First-principles data

PBEsol on r²SCAN+rVV10 geometries gives an isolated slab with 5 metal-atom layers built from bulk P21/c ZrO2 in the (111) orientation (with 3 H2O taken up on each face per 49 Å² cell) (remark: not checked against measurements; sensitive to the arrangement of H) an abs. face-to-face vacuum-level offset of 0.00 eV.

LAK on r²SCAN geometries gives a Ga atom (with a share of the trapped electrons; neighbours O at 1.81, 1.85 and 1.93 Å; nearest metal In at 2.67 Å; 1.91 Å from the defect) at an O vacancy (charge 0; the missing O was bonded to 3 In and 1 Ga; nearest metals In at 1.8 Å, Ga at 1.9 Å, In at 2.6 Å, In at 3.4 Å and In at 3.6 Å) in amorphous In-Ga-Zn oxide (In:Ga:Zn = 2:1:1) (remark: such values missed their lab check; a learned potential made the glass) a ⁷¹Ga quadrupolar coupling constant C_Q of 15.8 MHz and a η (EFG) of 0.69.